Computed values

Task: estimate the ωB97X-D3(BJ) result for the oxidative addition PtCl₂(CO)₂(g) + HBr(g) → PtHBrCl₂(CO)₂(g).
Answer: activation entropy at 298 K and 1 bar (from separated reactants, singlet path) -137.3 J/(mol K) and zero-point contribution to the activation enthalpy (from separated reactants, singlet path) -0.5 kJ/mol

Q: What does ωB97X-D3(BJ) give for the gas-phase protolysis Mo(N(CH3)2)4 + N2H4 → Mo(N(CH3)2)3(NH2NH) + HN(CH3)2?
A: The activation entropy at 298 K and 1 bar (from separated reactants, singlet path) is -182.6 J/(mol K) and the zero-point contribution to the activation enthalpy (from separated reactants, singlet path) is -0.3 kJ/mol.

Q: What does ωB97X-D3(BJ) give for the gas-phase proton-transfer reaction GeH₃I + HI → GeH₂I₂ + H₂?
A: The activation entropy at 298 K and 1 bar (from separated reactants, singlet path) is -131.3 J/(mol K) and the zero-point contribution to the activation enthalpy (from separated reactants, singlet path) is 3.3 kJ/mol.

Q: What does ωB97X-D3(BJ) give for the gas-phase abstraction Pt(MeCp)(CH3)3 + CF3 → Pt(MeCp)(CH2)(CH3)2 + CHF3?
A: The activation entropy at 298 K and 1 bar (from separated reactants, doublet path) is -168.8 J/(mol K) and the zero-point contribution to the activation enthalpy (from separated reactants, doublet path) is -10.2 kJ/mol.

Q: What does ωB97X-D3(BJ) give for Cl + Ga(C₂H₅)₃ → HCl + Ga(CH₃CH)(C₂H₅)₂ (abstraction, gas phase)?
A: The activation entropy at 298 K and 1 bar (from separated reactants, doublet path) is -113.3 J/(mol K) and the zero-point contribution to the activation enthalpy (from separated reactants, doublet path) is -13.8 kJ/mol.

Q: What does ωB97X-D3(BJ) give for the gas-phase protolysis Mo(OH)2Cl3 + H2O → Mo(OH)3Cl2 + HCl?
A: The activation entropy at 298 K and 1 bar (from separated reactants, doublet path) is -161.1 J/(mol K) and the zero-point contribution to the activation enthalpy (from separated reactants, doublet path) is -0.5 kJ/mol.

Q: What does ωB97X-D3(BJ) give for the gas-phase abstraction SiH(N(CH3)2)3 + H → SiH(N(CH2)(CH3))(N(CH3)2)2 + H2?
A: The activation entropy at 298 K and 1 bar (from separated reactants, doublet path) is -89.5 J/(mol K) and the zero-point contribution to the activation enthalpy (from separated reactants, doublet path) is -5.4 kJ/mol.

Task: estimate the ωB97X-D3(BJ) result for TaBr₅ + SiH₂I₂ → TaBr₄I + SiH₂BrI (gas-phase ligand exchange).
Answer: activation entropy at 298 K and 1 bar (from separated reactants, singlet path) -186.9 J/(mol K) and zero-point contribution to the activation enthalpy (from separated reactants, singlet path) 2.5 kJ/mol